We ran r2SCAN meta-GGA on CdZn2SSe2 (space group Cm) and found that its cell volume per atom is 23.4 Å^3/atom.
When AsCs3Ga3H3Sb2 (space group #146) is calculated with LAK, the E_f is -0.47 eV atom⁻¹.
When IrLa2Mg4Pd (space group #38) (with the lattice vectors of La2PdIrIn4) is calculated with HSE12+SOC, the DOS within ~0.2 eV of EF is 0.513 states/eV per atom.
We ran DFT-LDA on BeCdSn2Sb3As (space group Cm) (remark: doubtful: it includes the strain energy of another functional's geometry) and found that its ΔH_mix relative to BeCdSn2As4 (I-42m) and BeCdSn2Sb4 (I-42m) is 8.910 meV/atom.
When CaGeNiSn2 (space group #107) is calculated with HSE06 hybrid DFT, the cell volume per atom is 21.7 Å^3/atom.
We ran r2SCAN meta-GGA on CdMn2O6Ti (space group #146) and found that its wavenumber of the lowest-lying optical phonon at the Brillouin zone centre (negative if imaginary) is 123.7 cm^-1.
When CaFeOSe (space group #4) is calculated with r2SCAN meta-GGA, the E_f is -1.83 eV atom⁻¹.
When indium(III) oxide (space group #60) (+3% (010) biaxial strain, out-of-plane dimension fixed) is calculated with PET-OMat-S (machine-learned potential), the wavenumber of the lowest-lying optical phonon at the Brillouin zone centre (negative if imaginary) is 88.67 cm^-1.
We ran GGA-PBEsol on Co2GeSi2 (space group #164) and found that its cell volume per atom is 12.3 Å^3/atom.
When Al3Mo2PtW2 (space group #35) (with the lattice vectors of W2Mo2Ir3Pt) is calculated with GGA-PBEsol, the calculated energy gap is 0.00 eV.
We ran EAM (force field) on Au2Pt3 (space group #166) (+3% shear deformation between [11-20] and [0001]) and found that its ΔE vs. the undeformed cell is 1.989 meV/atom and its stress in shear is 1.204 GPa.
We ran r2SCAN meta-GGA on MoW3O12 (space group Pm) (+0.8% biaxial strain in the (001) plane) and found that its ΔE vs. the undeformed cell is 1.602 meV/atom and its mean in-plane normal stress in the tension-positive convention is 2.288 GPa.
We ran OFR2 on Al2B (space group #166) and found that its DOS within ~0.2 eV of EF is 0.267 states/eV per atom.
When GaNiRuZn (space group #216) is calculated with GGA-PBEsol, the cell volume per atom is 12.5 Å^3/atom.
We ran r2SCAN meta-GGA on PSbSiZn (space group #24) and found that its cell volume per atom is 22.9 Å^3/atom.
When ordered W0.25Mo0.75Se1.75Te0.25 (space group #156) (at a pressure of 4.5 GPa) is calculated with rVV10, the cell volume per atom is 20.4 Å^3/atom.
We ran GGA-PBEsol on Mo2SnN (space group P63/mmc) and found that its E_f is -0.16 eV atom⁻¹.
We ran r2SCAN meta-GGA on NbSi2Ti2 (space group #127) (uniaxial [110] strain of +3%) and found that its wavenumber of the lowest-lying optical phonon at the Brillouin zone centre (negative if imaginary) is 122.7 cm^-1.
When HfZrPtS6 (space group P3m1) (+2.25% biaxial strain in the (0001) plane, other dimensions held) is calculated with rVV10, the ΔE vs. the undeformed cell is 12.00 meV/atom and the mean in-plane normal stress in the tension-positive convention is 3.765 GPa.
When rock-salt indium phosphide (space group #225) is calculated with vdW-DF-C09, the DOS within ~0.2 eV of EF is 0.560 states/eV per atom and the Fermi-surface average of vF is 7.395 10⁵ m/s.
When quicklime is calculated with GGA-PBEsol, the average ε∞ is 3.855, the mean long-wavelength refractive index is 1.963 and the signed birefringence (nε − nω) is 0.000. As measured, it has an electronic permittivity of 3.3 (rock-salt) and a refractive index of 1.84 (lime, cubic, at 589 nm).
We ran DFT-LDA on HfScW4 (space group #216) and found that its cell volume per atom is 17.5 Å^3/atom.
When BeCdS4Zn2 (space group #160) is calculated with GGA-PBEsol (remark: doubtful), the direction-averaged lattice contribution to the thermal conductivity at 300 K is 7.538 W m-1 K-1, the lattice thermal conductivity κL along c at 300 K is 4.646 W m-1 K-1 and the orientation-averaged phonon thermal conductivity at 300 K for isotopically pure material is 7.901 W m-1 K-1.
When Tl4H3F (space group I4/mmm) is calculated with r2SCAN meta-GGA, the wavenumber of the lowest-lying optical phonon at the Brillouin zone centre (negative if imaginary) is -844.0 cm^-1.